First-principles data

Task: estimate the r²SCAN+rVV10 result for a free-standing α-Ga$_2$O$_3$(10$\bar{1}$0) thin film (corundum, R$\bar{3}$c, 9 cation layers) (indexed on a 5.0 × 5.0 × 13.4 Å cell, bare) (remark: not checked against measurements).
Answer: ⟨d$_{bond}$⟩ in cation layer 1 from the surface (both faces averaged) 1.869 Å, ⟨d$_{bond}$⟩ in cation layer 2 from the surface (both faces averaged) 1.984 Å, ⟨d$_{bond}$⟩ in cation layer 3 from the surface (both faces averaged) 1.972 Å, ⟨d$_{bond}$⟩ in cation layer 4 from the surface (both faces averaged) 1.985 Å and ⟨d$_{bond}$⟩ in cation layer 5 from the surface (both faces averaged) 1.984 Å